First-principles data

SiGe (F-43m) with 6.25% of the Ge atoms replaced by N (1.5×10²¹ cm⁻³) (ordered alloy host, periodically repeated neutral impurities of 3m point symmetry, r2SCAN lattice of the dopant-free host, spin-orbit coupling not included) was studied in DFT (r2SCAN) (remark: not checked against measurements; another form is close in energy, and other methods may prefer it), where its N character of the CBM equals 5.5 % and its exchange splitting of the conduction band minimum (minority minus majority spin) equals -0.236 eV.
Si3Ge in the P-4m2 structure with 4.17% N occupancy of the Si sublattice (1.5×10²¹ cm⁻³) (ordered alloy, periodic array of neutral dopants, site beside 4 Si, at the undoped r2SCAN lattice, site symmetry m, no spin-orbit coupling) was studied in HSE06 on r2SCAN geometries (remark: not checked against measurements; another form is close in energy, and other methods may prefer it), where its N character of the CBM equals 0.0 % and its exchange splitting of the conduction band minimum (minority minus majority spin) equals 0.032 eV.